Computed values

## perovskite SrHfO3 with 2 La for Sr and 1 Sr vacancy in 8 formula units, lowest arrangement found, stress-free, space group Pm
r2SCAN+rVV10 results
remark: not checked against measurements
maximum displacement d_max of O from its ideal site: 0.53 angstrom

## (Mg, Sb) co-doped rutile TiO2 with 1 Mg and 2 Sb on Ti sites in 8 formula units, stress-free orthorhombic cell (Imm2), most stable ordering examined
r2SCAN+rVV10 results
remark: not checked against measurements
maximum displacement d_max of O from its ideal site: 0.09 angstrom

## Cd-alloyed SrTiO3 perovskite with 1 Cd on the Sr sublattice per 4 formula units, stress-free, space group Cm
r2SCAN+rVV10 results
remark: not checked against measurements
maximum displacement d_max of O from its ideal site: 0.46 angstrom

## anatase TiO2 with 2 Mg for Ti and 4 Ta for Ti in 12 formula units, lowest arrangement found, stress-free, space group P-1
r2SCAN+rVV10 results
remark: not checked against measurements
maximum displacement d_max of O from its ideal site: 0.12 angstrom

## rutile TiO2 with 1 Al for Ti and 1 Ta for Ti in 8 formula units, lowest arrangement found, (110) film at +2% biaxial strain, space group P1
r2SCAN+rVV10 results
remark: not checked against measurements; for one orientation of the dopants
maximum displacement d_max of O from its ideal site: 0.05 angstrom

## Ruddlesden-Popper Sr3Ti2O7 with 1 Pb for Sr in 2 formula units, stress-free, space group P1
r2SCAN+rVV10 results
remark: not checked against measurements
maximum displacement d_max of O from its ideal site: 0.18 angstrom

## Zr-alloyed SrTiO3 perovskite with 5 Zr on the Ti sublattice per 8 formula units, single SQS, zero stress, space group P1
r2SCAN+rVV10 results
remark: not checked against measurements
maximum displacement d_max of O from its ideal site: 0.54 angstrom

## perovskite BaTiO3 with 2 Hf for Ti in 8 formula units, one quasi-random cell, stress-free, space group Cm
r2SCAN+rVV10 results
remark: not checked against measurements
maximum displacement d_max of O from its ideal site: 0.09 angstrom

## Ca-alloyed SrHfO3 perovskite with 6 Ca on the Sr sublattice per 8 formula units, one quasirandom arrangement, vanishing stress tensor, sp. gr. P21/m
r2SCAN+rVV10 results
remark: not checked against measurements
maximum displacement d_max of O from its ideal site: 0.62 angstrom

## perovskite SrTiO3 with 3 Ba for Sr in 4 formula units, lowest arrangement found, (001) film clamped to the lattice of SrVO3, space group P4mm
r2SCAN+rVV10 results
remark: not checked against measurements; functionals give different forms of the perovskite cell; for one orientation of the dopants
maximum displacement d_max of O from its ideal site: 0.09 angstrom

## (Ca, Ta) co-doped rutile TiO2 with 1 Ca and 2 Ta on Ti sites in 8 formula units, space group Cm, lowest-energy configuration sampled, fully relaxed at zero pressure
r2SCAN+rVV10 results
remark: not checked against measurements
maximum displacement d_max of O from its ideal site: 0.30 angstrom

## Al-substituted SrTiO3 perovskite (2 Al replacing Ti, 1 O vacancy, 4-f.u. cell), lowest-energy configuration found, relaxed to zero stress, space group P4/mmm
r2SCAN+rVV10 results
remark: not checked against measurements
maximum displacement d_max of O from its ideal site: 0.13 angstrom

## Ca-alloyed SrTiO3 perovskite with 4 Ca on the Sr sublattice per 8 formula units, one quasi-random cell, (001) film clamped to the lattice of LaNiO3, space group Pm
r2SCAN+rVV10 results
remark: not checked against measurements; for one orientation of the dopants
maximum displacement d_max of O from its ideal site: 0.41 angstrom

## (Sc, F) co-substituted perovskite SrHfO3 (1 Sc on Hf sites and 1 F on O sites per 8 formula units), most favorable arrangement found, P1 symmetry, no external stress
r2SCAN+rVV10 results
remark: not checked against measurements
maximum displacement d_max of O from its ideal site: 0.48 angstrom
maximum displacement d_max of F from its ideal site: 0.46 angstrom

## Ruddlesden-Popper Sr4Ti3O10 with 2 Al for Ti and 1 O vacancy in 2 formula units, lowest arrangement found, stress-free, space group Amm2
r2SCAN+rVV10 results
remark: not checked against measurements
maximum displacement d_max of O from its ideal site: 0.14 angstrom

## perovskite-type SrTiO3/BaTiO3 superlattice with (110) interfaces, layers 1 and 3 cation planes thick, respectively, unstressed cell, space group Pm
r2SCAN+rVV10 results
remark: not checked against measurements
maximum displacement d_max of O from its ideal site: 0.07 angstrom

## anatase TiO2 with 2 Sc for Ti and 1 W for Ti in 16 formula units, lowest arrangement found, stress-free, space group P-4m2
r2SCAN+rVV10 results
remark: not checked against measurements; functionals give different space groups
maximum displacement d_max of O from its ideal site: 0.11 angstrom

## perovskite SrTiO3 with 1 Zr for Ti in 4 formula units, (110) film at 0% biaxial strain, space group P1
r2SCAN+rVV10 results
remark: not checked against measurements; for one orientation of the dopants
maximum displacement d_max of O from its ideal site: 0.37 angstrom

## (Ta, N) co-substituted perovskite SrTiO3 (1 Ta on Ti sites and 1 N on O sites per 4 formula units), most favorable arrangement found, P4 symmetry, no external stress
r2SCAN+rVV10 results
remark: not checked against measurements
maximum displacement d_max of O from its ideal site: 0.34 angstrom
maximum displacement d_max of N from its ideal site: 0.00 angstrom

## RP-phase Sr2TiO4 with 1 Ca_Sr per 4 f.u., stress-free, space group Cm
r2SCAN+rVV10 results
remark: not checked against measurements
maximum displacement d_max of O from its ideal site: 0.15 angstrom

## (Y, F) co-substituted perovskite SrHfO3 (1 Y on Hf sites and 1 F on O sites per 8 formula units), most favorable arrangement found, P1 symmetry, no external stress
r2SCAN+rVV10 results
remark: not checked against measurements
maximum displacement d_max of O from its ideal site: 0.63 angstrom
maximum displacement d_max of F from its ideal site: 0.60 angstrom

## Ba-alloyed SrTiO3 perovskite with 3 Ba on the Sr sublattice per 4 formula units, lowest arrangement found, (001) film at +3% biaxial strain, space group Pmm2
r2SCAN+rVV10 results
remark: not checked against measurements; for one orientation of the dopants
maximum displacement d_max of O from its ideal site: 0.08 angstrom

## Al-substituted SrTiO3 perovskite (2 Al replacing Ti, 1 O vacancy, 8-f.u. cell), lowest arrangement found, stress-free, space group Amm2
r2SCAN+rVV10 results
remark: not checked against measurements; its symmetry isn't settled
maximum displacement d_max of O from its ideal site: 0.14 angstrom

## (Ta, N) co-substituted perovskite SrHfO3 (1 Ta on Hf sites and 1 N on O sites per 8 formula units), most favorable arrangement found, P1 symmetry, no external stress
r2SCAN+rVV10 results
remark: not checked against measurements
maximum displacement d_max of O from its ideal site: 0.45 angstrom
maximum displacement d_max of N from its ideal site: 0.29 angstrom

## (Ga, Ta) co-doped rutile TiO2 with 2 Ga and 2 Ta on Ti sites in 8 formula units, space group Cm, lowest-energy configuration sampled, fully relaxed at zero pressure
r2SCAN+rVV10 results
remark: not checked against measurements
maximum displacement d_max of O from its ideal site: 0.03 angstrom

## scandium- and vanadium-doped TiO2 anatase (1 Sc and 1 V in place of titanium in 8 formula units), lowest-energy configuration found, relaxed to zero stress, space group P-42m
r2SCAN+rVV10 results
remark: not checked against measurements
maximum displacement d_max of O from its ideal site: 0.13 angstrom

## barium- and tantalum-doped TiO2 anatase (1 Ba and 2 Ta in place of titanium in 8 formula units), most favorable arrangement found, P2 symmetry, no external stress
r2SCAN+rVV10 results
remark: not checked against measurements
maximum displacement d_max of O from its ideal site: 0.93 angstrom

## Si-alloyed SrHfO3 perovskite with 1 Si on the Hf sublattice per 8 formula units, relaxed to zero stress, R-3 symmetry
r2SCAN+rVV10 results
remark: not checked against measurements
maximum displacement d_max of O from its ideal site: 0.50 angstrom

## perovskite SrTiO3 with 1 Ca for Ti and 1 O vacancy in 8 formula units, lowest arrangement found, stress-free, space group P1
r2SCAN+rVV10 results
remark: not checked against measurements
maximum displacement d_max of O from its ideal site: 0.44 angstrom